Simulation summary

- SnO [Cmce]: HSE06+D3 calculated minimum direct energy gap 2.527 eV [observed: SnO (P4/nmm): smallest direct gap 2.5 eV]
- Li<sub>3</sub>SbS<sub>4</sub> [I4/mmm]: mBEEF mean atomic volume 17.6 Å3/atom
- CoCu [P-3m1], at 10 GPa: DFT-r2SCAN mean atomic volume 10.6 Å3/atom
- Sc<sub>2</sub>TiCu [P4/mmm], ε_[001] = -0.5%, uniaxial: vdW-DF3-opt2 mean atomic volume 18.2 Å3/atom
- SrBi<sub>2</sub>NbO<sub>6</sub> [R3]: SevenNet-0 (machine-learned potential) (remark: doubtful: it relaxed to a cell whose proportions differ from the given one's by over 8%; without LO-TO splitting) maximum zone-center phonon frequency (no LO-TO splitting) 588 cm⁻¹
- Ru3Ag2Co7 [P3m1]: DFT-r2SCAN magnetization M 1.08 Bohr magnetons per atom
- PdNb2Te6 [C2/m], -1.5% uniaxial strain along [010]: r²SCAN+rVV10 largest Pd–ligand distance in the first coordination shell 2.644 angstrom, mean strain normal to the load axis 0.334 %
- ScAl<sub>2</sub>P<sub>6</sub> [P6/mmm]: DFT (LDA) DOS near E<sub>F</sub> (about ±0.2 eV) 0.334 states/eV per atom
- HfZrZn12In2 [I4/mmm]: DFT-HSE06 DOS near E<sub>F</sub> (about ±0.4 eV) 0.366 states/eV per atom
- ordered Mg<sub>0.5</sub>Zn<sub>0.5</sub>S<sub>0.75</sub>Te<sub>0.25</sub> [R3m]: DFT-HSE06 mean atomic volume 23.4 Å3/atom
- 1T-SiTe<sub>2</sub>, ε_[11-20] = -1.5%, uniaxial: BEEF-vdW calculated band gap E<sub>g</sub> 0.00 eV
- LaBaO2Br [I4mm]: DFT-r2SCAN hole effective mass (harmonic mean over directions) 3.274 m_0, elastic stiffness coefficient c<sub>11</sub> 93.03 GPa, elastic stiffness coefficient c<sub>12</sub> 26.44 GPa, elastic stiffness coefficient c<sub>13</sub> 16.51 GPa, elastic stiffness coefficient c<sub>33</sub> 46.36 GPa